r2SCAN+rVV10 gives RhHg2KBr8 [P-1] a heat of formation of -0.76 eV atom⁻¹.

r2SCAN+U gives VP2O7 [C2/c] an average on-site plus induced spin moment μ_s per V of 1 Bohr magnetons.

r²SCAN gives Zr6Sn2P [P-62m] a density of states at the Fermi level of 0.32 per eV per atom.

r²SCAN predicts that Sc2NH2 [P-3m1] has a daylight transmission at 10 nm thickness of 55 %, a hyperbolic spectral bandwidth Δ(ħω) of 0.00 eV and an average interband contribution to Im(ε) in the 800–2500 nm range of 1.9.

r²SCAN gives ZnPtYGe2 [I-4m2] an ε″ (interband, 3 eV) of 15 and an ε″ (interband, 5 eV) of 8.6.

r²SCAN predicts that InCu4Y [F-43m] has an interband absorption onset energy of 0.69 eV, a −ε′/ε″ (633 nm) of 0.48, a solar absorptance of an opaque sample of 33 %, a daylight transmission at 10 nm thickness of 14 % and an average interband contribution to Im(ε) in the 800–2500 nm range of 38.

r2SCAN+rVV10 gives TlPaCl6 [R-3] a heat of formation of -1.96 eV atom⁻¹.

r2SCAN+U predicts that Co7(HPO4)4(PO4)2 [P-1] has a shortest H–O bond length of 1.02 Å, a shortest P–O bond length of 1.52 Å and a shortest Co–O bond length of 2.02 Å.

r2SCAN+U predicts that BaCoPaO5 [C2/c] has an electron effective mass m_e* along the b direction of 22 mₑ and an effective electron mass at 3° to the a direction of 40 mₑ.

r²SCAN predicts that CaAl2Sn2 [P-3m1] has an absolute value of the nuclear quadrupole coupling constant of aluminum of 0.862 MHz, an Al NQR frequency ν_NQR (highest line) of 0.259 MHz, a main component V_zz of the EFG tensor at Sn of -0.53 ×10²¹ V/m² and a η_Q(Sn) of 0.00.

r²SCAN gives InNiY [P-62m] an ε″ (interband, 3 eV) of 15 and an ε″ (interband, 5 eV) of 5.7.

Experimentally, ScS (Fm-3m) has a density of 3.59 g/cm³ (pycnometry). r²SCAN predicts that rock-salt ScS [Fm-3m] has a shear modulus of 58.9 GPa, an E-modulus of 149 GPa, a Poisson's ratio of 0.27, a crystallographic density D_x of 3.62 g/cc, a bulk modulus −V(∂P/∂V) of 107 GPa and a universal anisotropy index A^U of 1.5.

r2SCAN+rVV10 shifted to the HSE06 gap predicts that C15H8Cl5NO [P-1] has a principal refractive index at 589 nm (30° from a) of 1.74, a n(589 nm) at 43° from the b axis of 1.85 and a refractive index n for 589 nm light polarised at 45° to the c axis of 2.03.

r²SCAN predicts that Pd8Pt2Cu [C2/m] has a palladium 4d occupation number per atom of 9.3, a Pd 4d-band center vs. E_F (occupied states) of -2.64 eV, a platinum 5d occupation number per atom of 8.9, a Pt 5d-band center vs. E_F (occupied states) of -3.07 eV, a copper 3d occupation number per atom of 9.8 and a Cu 3d-band center vs. E_F (occupied states) of -1.89 eV.

r²SCAN predicts that InMg2Ba3 [Cmmm] has an ε″ (interband, 3 eV) of 6.6 and an ε″ (interband, 5 eV) of 2.3.

r²SCAN gives La3LiGeS7 [P6_3] an electron band mass of 1.10 mₑ.

r²SCAN gives SrBa3B24 [P4/mmm] an optical reflectivity R at 450 nm of 31 %, an optical reflectivity R at 550 nm of 32 %, an optical reflectivity R at 633 nm of 32 % and an optical reflectivity R at 650 nm of 31 %.

r2SCAN+rVV10 gives Tl2AgHg2Br8 [C2/m] a daylight transmission at 10 nm thickness of 82 %, a hyperbolic spectral bandwidth Δ(ħω) of 0.58 eV and an average interband contribution to Im(ε) in the 800–2500 nm range of 0.93.

r²SCAN gives ZrCu2Bi2O4Se2 [I4/mmm] an energy offset between the first and second valence bands of 0.40 eV.

r2SCAN+U gives ScMn2BiO6 [R3] a heat of formation of -2.28 eV atom⁻¹.

r²SCAN predicts that sodium europium molybdate [I-4] has a theoretical band gap E_g of 0.56 eV.

r2SCAN+U+rVV10 shifted to the HSE06 gap predicts that HfFeBr6 [C2/c] has a zero-frequency electronic refractive index of 2.06, an ε_∞ of 4.22, a refractive index at 589 nm of 2.14, a birefringence Δn at long wavelengths of 0.041, an optical birefringence at 589 nm of 0.052 and a constringence of 17.

r2SCAN+rVV10 predicts that Cu2Ca2Sr [Cmc2_1] has a Fermi-level DOS projected onto Sr 4d orbitals (per eV per Sr atom) of 0.78, a Fermi-level DOS projected onto Ca 3d orbitals (per eV per Ca atom) of 0.48 and a Fermi-level DOS projected onto Cu 3d orbitals (per eV per Cu atom) of 0.055.

r²SCAN gives ScHfRu2 [Fm-3m] a Fermi-level DOS projected onto Sc 3d orbitals (per eV per Sc atom) of 0.31, a Fermi-level DOS projected onto Hf 5d orbitals (per eV per Hf atom) of 0.40 and a Fermi-level DOS projected onto Ru 4d orbitals (per eV per Ru atom) of 0.25.